Computed values

Crystal, Case, Method, Remark, Quadrupole coupling C_Q of ¹⁷O [MHz]
a-Ga-Zn-O (cation ratio Ga:Zn = 1:5), "O atom (bonded to 4 Zn; to 5 Zn without the defect; 3.37 Å from the defect) at interstitial H (charge +1; as a hydroxyl; nearest metals Ga at 2.4 Å, Zn at 2.4 Å, Zn at 2.5 Å, Ga at 2.6 Å and Zn at 2.7 Å)", HSE06 on r2SCAN geometries, such values missed their lab check; a learned potential made the glass, -2.51